Crystal & Case & Theory & Remark & Result \\
\hline
gaseous SiMe3(nPr) & name: trimethyl(propyl)silane & binary-encounter-Bethe (BEB) theory on G0W0 levels//ωB97X-D3(BJ) & not checked against measurements & E(σ_max) for electron-impact ionization 70 eV \\
a-In–Ga–Zn–O with cation ratio In:Ga:Zn = 1:3:6 & O atom (bonded to 1 Ga and 3 Zn; 3.63 Å from the defect) at interstitial H (charge -1; as a hydroxyl; nearest metals Zn at 2.3 Å, Zn at 2.4 Å, Ga at 2.6 Å, Zn at 2.6 Å and In at 3.0 Å) & DFT (r2SCAN) & not checked against measurements; a learned potential made the glass; metals trap two of the electrons, and in HSE06 such forms are almost never as stable as charge +1; includes a lasting rearrangement of the glass; without the cell's charged background, about 0.2 eV higher per unit of positive charge; with the core hole its sign may differ & O 1s XPS binding energy shift (initial-state approximation) referenced to the mean of all O sites in the defect-free film -0.15 eV; initial-state O 1s core-level shift (CLS) from the same atom's binding energy in the pristine structure 0.05 eV \\
the gas-phase protolysis PtF6 + CH3CH2OH → Pt(CH3CH2O)F5 + HF & - & ωB97X-D3(BJ) & - & entropy of the transition state of step 2 in the 2-step triplet path relative to the isolated reactants at 298 K and 1 bar -123.8 J/(mol K); ZPE(TS) − ZPE(reactants), triplet path, step 2 of 2, reactants at infinite separation -9.4 kJ/mol \\
gas-phase protolytic ligand exchange between RhCl3 and CH3CH(CH3)OH forming Rh(CH3CH(CH3)O)Cl2 and HCl & - & ωB97X-D3(BJ) & - & r_H–Cl (new bond in product 2) 1.28 angstrom; Mayer bond index for the H-Cl bond formed in the second product 0.99 \\